First-principles data

1. CaClI (C2/m), +3% uniaxial strain along [001]: HSE06+D3 (remark: doubtful: two programs disagree under rVV10) lattice parameter a 14.49 Å
2. orthorhombic NbWAsP (Imm2): GGA-PBEsol formation energy -0.58 eV per atom